Simulation summary

serrabrancaite (MnPO$_{4}$·H$_{2}$O) / r2SCAN+U and HSE06 / static ε$_{r}$: 7.3
SrSn$_{3}$Se$_{4}$ in Pm / r2SCAN and r2SCAN+rVV10 / static ε$_{r}$: 35.1
monoclinic Sm$_{2}$Mo$_{3}$O$_{12}$ / DFT (r2SCAN) / static ε$_{r}$: 11.5; vs experiment: Sm2Mo3O12 (phase not stated): static permittivity = 12 (298 K)
Mn2Ti3O8 in C2/m / r2SCAN+U and HSE06 / static ε$_{r}$: 33.5
Mg$_{2}$MoO$_{4}$ in P4$_{1}$22 / r2SCAN+U and HSE06 / static ε$_{r}$: 10.1
YSc$_{2}$In$_{3}$Se$_{6}$ in C2/m / r2SCAN and r2SCAN+rVV10 / static ε$_{r}$: 37.7
MnAlO$_{3}$ in P$\bar{1}$ / r2SCAN+U and HSE06 / static ε$_{r}$: 12.1
NiCoMnF$_{6}$ in P4$_{2}$nm / r2SCAN+U and HSE06 / static ε$_{r}$: 5.9
Mn$_{3}$O$_{2}$(BO$_{3}$) in Pbam / r2SCAN+U and HSE06 / static ε$_{r}$: 12.7
AgBiW$_{2}$O$_{8}$ in I$\bar{4}$ / DFT (r2SCAN) / static ε$_{r}$: 39.2
Ba$_{2}$ZrMoO$_{6}$ in I4/mmm / r2SCAN+U and HSE06 / static ε$_{r}$: 32.8
Y2Ti2O7 in Cmc21 / DFT (r2SCAN) / static ε$_{r}$: 35.1
Mn3Nb6O11 in P-3m1 / r2SCAN+U and HSE06 / static ε$_{r}$: 13.9
MnTiO$_{3}$-II / r2SCAN+U and HSE06 / static ε$_{r}$: 29.5; vs experiment: MnTiO3 (R-3): static permittivity = 20.4 (ceramic, at microwave frequency)
scotlandite (PbSO$_{3}$) / DFT (r2SCAN) / static ε$_{r}$: 35.0; vs experiment: PbSO3 (phase not stated): static permittivity = 17.9
ZrOTe in P4/nmm / r2SCAN and r2SCAN+rVV10 / static ε$_{r}$: 19.7